Computed values

MnIr0.75Pd0.25 (P4/mmm), random alloy by DFT (r2SCAN) -> mean first-shell distance R for Mn–Ir pairs 2.66 Å, mean first-shell distance R for Mn–Pd pairs 2.68 Å, mean nearest-neighbour Ir–Ir distance 2.75 Å, mean first-shell distance R for Ir–Pd pairs 2.78 Å, mean nearest-neighbour Pd–Pd distance 2.77 Å
Mo0.65Zr0.35S2 (R3m), random mixed crystal by r2SCAN+rVV10 -> ΔHf -1.12 eV per atom
orthorhombic Cu2GeSe3 by DFT (r2SCAN) -> minimum Ge–Se interatomic distance 2.37 Å, minimum Cu–Se interatomic distance 2.39 Å
USb2O6(11-1) surface (C2/m), terminated by 2 O over O, from the bulk band edges by hybrid DFT (HSE06) -> ionization potential 6.59 eV
kesterite-type Cu2ZnGeS4, self-trapped hole polaron by DFT (r2SCAN) (remark: no self-trapped carrier was found) -> polaron self-trapping energy 0.00 eV
Hf2S3 (Cc), (30-1) surface, ending in 0.5 S (out of Hf2S3) over Hf2S3 and, on the other side, ending in Hf2S2.5 (out of Hf2S3) over Hf2S3 by DFT (r2SCAN) -> surface energy γ̄ (mean of top and bottom surfaces) 1.19 J m-2, azimuthally averaged mean surface stress (tensile > 0) -0.4 N/m
LaY2TaO7(110) surface (Cmcm), terminated by half a layer of O over 2 O and Y, from the bulk band edges by DFT (r2SCAN) -> E_vac − E_CBM 2.15 eV
Y12Ni6Pb(100) surface (Im-3), terminated by 4 Y over Ni by DFT (r2SCAN) -> directionally averaged tensile surface stress 0.4 N/m